compound & system & theory & remark & initial-state contribution to the O 1s binding energy shift from the average over O atoms in the defect-free film [eV] & O 1s binding energy shift without final-state effects, relative to the same atom in the absence of the defect [eV] \\
\hline
amorphous In-Ga-Zn-O (In:Ga:Zn = 1:4:1) & O atom (bonded to 1 In and 2 Ga; 2.88 Å from the defect) at an O vacancy holding one H (charge -1; as H on metal; the missing O was bonded to 1 In and 3 Ga; nearest metals Ga at 1.8 Å, Ga at 2.0 Å, In at 2.5 Å, Ga at 2.5 Å and Ga at 3.1 Å) & r2SCAN & not checked against measurements; a learned potential made the glass; metals trap two of the electrons, and in HSE06 such forms are almost never as stable as charge +1; without the cell's charged background, about 0.2 eV higher per unit of positive charge; with the core hole its sign may differ & 0.22 & -0.25 \\